Calculated properties

When CdCaF2Cl2 (space group P2/m) is calculated with LC-ωPBE (remark: doubtful: it includes the strain energy of another functional's geometry), the energy of mixing ΔE_mix (reference states: CdFCl and CaFCl, both in space group R-3m) is -5.691 meV per atom.